First-principles data

TaNiS3 (P21/m); r2SCAN+rVV10; CIE L* 67; CIELAB a* -2; CIE 1976 b* coordinate 3; CIELAB chroma C* 3
triclinic NaYbP<sub>2</sub>S<sub>6</sub> (P-1); r²SCAN; CIE L* 47; CIELAB a* 0.00; CIE 1976 b* coordinate -4; CIELAB chroma C* 4
NbRu6In5 (Cmmm); r²SCAN; CIE L* 76; CIELAB a* 0.00; CIE 1976 b* coordinate -3; CIELAB chroma C* 3
tetragonal MgHf<sub>2</sub>Pt<sub>9</sub> (P4/mmm); r²SCAN; CIE L* 82; CIELAB a* 0.00; CIE 1976 b* coordinate -2; CIELAB chroma C* 2
monoclinic Sc<sub>3</sub>HfTi<sub>2</sub>N<sub>6</sub> (C2/m); r²SCAN; CIE L* 50; CIELAB a* 21; CIE 1976 b* coordinate 1; CIELAB chroma C* 21
Hf4GeSiC2 (P-6m2); r²SCAN; CIE L* 76; CIELAB a* -1; CIE 1976 b* coordinate -1; CIELAB chroma C* 1
hexagonal HfCuGa (P-6m2); r²SCAN; CIE L* 75; CIELAB a* 3; CIE 1976 b* coordinate 6; CIELAB chroma C* 7
tetragonal LaYMgZn (P4mm); r²SCAN; CIE L* 81; CIELAB a* 2; CIE 1976 b* coordinate 1; CIELAB chroma C* 2
monoclinic Pd<sub>8</sub>SbTe<sub>2</sub> (C2/m); r²SCAN; CIE L* 77; CIELAB a* 2; CIE 1976 b* coordinate 6; CIELAB chroma C* 6
tetragonal Y<sub>3</sub>Au<sub>2</sub>In (P4/mmm); r²SCAN; CIE L* 75; CIELAB a* 1; CIE 1976 b* coordinate 1; CIELAB chroma C* 1
hexagonal Sc<sub>3</sub>Pt<sub>2</sub>Sn<sub>3</sub> (P-62m); r²SCAN; CIE L* 79; CIELAB a* 1; CIE 1976 b* coordinate 2; CIELAB chroma C* 3
trigonal Ba<sub>3</sub>SrTe<sub>2</sub>O<sub>9</sub> (P-3m1); r²SCAN; CIE L* 36; CIELAB a* 21; CIE 1976 b* coordinate 5; CIELAB chroma C* 21
tetragonal ZrTa<sub>2</sub>N (P4/nmm); r²SCAN; CIE L* 78; CIELAB a* 2; CIE 1976 b* coordinate 3; CIELAB chroma C* 4
tetragonal Ba<sub>2</sub>Sc<sub>2</sub>Sb<sub>2</sub>P (I4/mmm); r2SCAN+rVV10; CIE L* 68; CIELAB a* 0.00; CIE 1976 b* coordinate -2; CIELAB chroma C* 2
monoclinic Zr<sub>3</sub>Ir<sub>7</sub>Si<sub>4</sub> (C2/m); r²SCAN; CIE L* 76; CIELAB a* 1; CIE 1976 b* coordinate 1; CIELAB chroma C* 1
Ca3Pd2Pt (Cmmm); r²SCAN; CIE L* 86; CIELAB a* -1; CIE 1976 b* coordinate 15; CIELAB chroma C* 15